formula, system, method, remark, result
amorphous HfO2 with a surface F density of 6.7 nm⁻², "reaction HfCp(NMe2)3 → Hf(C5H5)(NMe2)2* + NMe2* (HfCp(NMe2)3 = (cyclopentadienyl)tris(dimethylamido)hafnium), in-plane cell area 1.19 nm², pressure of the gas 10 Pa", transition-state theory on HSE06-D3(BJ)//r²SCAN+rVV10, "r2SCAN+rVV10 missed its lab check on sticking probabilities; a higher saddle may lie on the way; no saddle was found; one patch of a glass that a learned potential made; the product can fall back, so it assumes a further step that takes 1 s; the slab has a lower form", "base-10 logarithm of the per-site net rate in s⁻¹ at 150 °C, assuming no competing reactions 4.1; base-10 logarithm of the per-site net rate in s⁻¹ at 250 °C, assuming no competing reactions 4.1; base-10 logarithm of the per-site net rate in s⁻¹ at 350 °C, assuming no competing reactions 3.1; base-10 logarithm of the per-site net rate in s⁻¹ at 450 °C, assuming no competing reactions 0.4"
amorphous SiO2 with 4.1 OH per nm², "reaction [C6H6O3P]* + Ru(tmm)(CO)3 → [C6H6O3P]Ru(tmm)(CO)2* + CO (Ru(tmm)(CO)3 = tricarbonyl(trimethylenemethane)ruthenium) at a full inhibitor layer of phenylphosphonic acid (bound by PhPO3H2 + OH* → PC6H6O3* + H2O; 3.4 per nm²), less one molecule per cell,, 1.45 nm² cell, gas at 10 Pa", transition-state theory on r²SCAN+rVV10, not checked against measurements; an unconfirmed saddle; one patch of a glass that a learned potential made; the slab has a lower form; with estimated vibrations, "base-10 logarithm of the per-site net rate in s⁻¹ at 150 °C, assuming no competing reactions -12.1; base-10 logarithm of the per-site net rate in s⁻¹ at 250 °C, assuming no competing reactions -9.9; base-10 logarithm of the per-site net rate in s⁻¹ at 350 °C, assuming no competing reactions -8.3"